## LiCa3SnSb in Pmc21, #26
r2SCAN results
net spin moment: 0.0 Bohr magnetons per atom